Computed values

* dissociation of adsorbed CH₃C(CH₃)CH₃ into adsorbed CH₃C(CH₂)CH₃ and H on Ru(101̄1): harmonic transition-state theory on rev-vdW-DF2 (remark: this method missed its lab check on barriers) log10(k_f/s⁻¹) at 200 °C 13.0, log10(k_f/s⁻¹) at 300 °C 13.1, log10(k_f/s⁻¹) at 400 °C 13.1, log10 of the reverse rate constant in s⁻¹ at 300 °C, per site at unit coverages 4.6
* reaction Mo((CH3)3CN)2(N(CH3)2)2* → Mo((CH3)3CN)2(CH3NCH2)(N(CH3)2)* + H* on Mo(110) precovered with 1.7 N(CH3)2 per nm², surface cell area 1.75 nm²: harmonic transition-state theory on rev-vdW-DF2 (remark: this method missed its lab check on clean surfaces' barriers; may be too fast, as any rise to the separated fragments isn't counted) log10(k_f/s⁻¹) at 200 °C 9.0, log10(k_f/s⁻¹) at 300 °C 9.7, log10(k_f/s⁻¹) at 400 °C 10.2, log10(reaction probability per collision from the gas) at 300 °C, site blocking by the layer ignored 0.0
* the reaction Rh(hfac)(CO)2* + H* → Rh(CO)2* + Hhfac* on Rh(111), Hhfac: hexafluoroacetylacetone (enol), hfac: hexafluoroacetylacetonate: harmonic transition-state theory on RPBE//rev-vdW-DF2 (remark: the saddle is only one stage's, and another may be higher; DFT didn't follow the whole path) log10(k_f/s⁻¹) at 200 °C, per site at unit coverages 3.4, log10(k_f/s⁻¹) at 300 °C, per site at unit coverages 5.3, log10(k_f/s⁻¹) at 400 °C, per site at unit coverages 6.6, log10 of the reverse rate constant in s⁻¹ at 300 °C, per site at unit coverages 7.7